| formula | symmetry | case | method | theoretical first bright exciton energy (based on the G0W0 gap) [eV] |
|---|---|---|---|---|
| cubic RbBa4B3N6 | Im-3m, No. 229 | gap: G0W0 | the Bethe-Salpeter equation (on r2SCAN's bands, from G0W0's gap) | 3.79 |
| tetragonal K2NaPO4 | I-4, No. 82 | gap: G0W0 | the Bethe-Salpeter equation (on r2SCAN's bands, from G0W0's gap) | 7.49 |
| cubic Rb2NiCl6 | Fm-3m, No. 225 | gap: G0W0 | the Bethe-Salpeter equation (on r2SCAN's bands, from G0W0's gap) | 2.54 |
| hexagonal AlO(OH) | P6_3mc, No. 186 | gap: G0W0 | the Bethe-Salpeter equation (on r2SCAN's bands, from G0W0's gap) | 8.96 |